| Compound | Symmetry | Case | Method | Result |
|---|---|---|---|---|
| cubic KSbTe2 | Fd-3m | - | r²SCAN+rVV10 | density 4.96 g/cm³; energy above competing phases 28 meV/atom; cohesive energy 2.76 eV/atom |
| hexagonal Ba3MnN3 | P63/m | - | r²SCAN+rVV10 | highest plasma frequency of any direction 2.70 eV; difference between the highest and the lowest plasma frequency 2.36 eV |
| tetragonal HfVH3 | P4/nmm | element: H | PET-OMat, harmonic (on a structure that the potential relaxed and DFT didn't) | lowest optical phonon at Γ (negative if imaginary) by a learned potential 93 cm⁻¹; highest phonon at Γ without the LO shift by a learned potential 1333 cm⁻¹; lowest phonon among the waves that double the cell (negative if imaginary) by a learned potential 42 cm⁻¹; most imaginary phonon (negative, or 0 if there is none) by a learned potential 0 cm⁻¹; top of the phonon spectrum by a learned potential 1367 cm⁻¹; mean phonon frequency by a learned potential 812 cm⁻¹ |
| monoclinic Rb3Hg4Ge3F19 | C2/m | - | HSE06 | electronic permittivity 2.13; lowest optical vibration at Γ -40 cm⁻¹; highest vibration at Γ, with the longitudinal shift 707 cm⁻¹ |
| SnBrF | Pnma | - | r²SCAN+rVV10 | formation energy -1.6 eV/atom |
| orthorhombic BaPbBr3Cl | Pmn21 | - | r2SCAN | volume 31 Å³/atom |
| TiCuH | P4/mmm | - | anisotropic Eliashberg theory in PBEsol | superconducting temperature by anisotropic Eliashberg theory 0.3 K |
| hexagonal ZrPtGa | P-62m | - | r2SCAN | volume 18 Å³/atom |
| orthorhombic Ca2Pt2Hg | Immm | - | r2SCAN | formation energy -0.9 eV/atom |
| rhombohedral K4BaP2 | R-3m | - | r2SCAN | formation energy -0.5 eV/atom |
| triclinic BaBeAlI7 | P1 | - | r2SCAN | net magnetic moment 0.0 μB/atom |
| monoclinic AgBrF4 | C2/m | - | r²SCAN+rVV10 | net magnetic moment 0.0 μB/atom |
| hexagonal Hf2NbHS6 | P63/mmc | - | r²SCAN+D4 | density 5.45 g/cm³; energy above competing phases 50 meV/atom |
| trigonal thallium tellurite | P3 | - | HSE06 | net magnetic moment 0.0 μB/atom |
| LiMgIr2 | Imm2 | - | r²SCAN with spin-orbit coupling | mean spin splitting at the Fermi level in r2SCAN 37 meV |
| CaI2·2H2O | C2/m | - | rev-vdW-DF2 | net magnetic moment 0.0 μB/atom |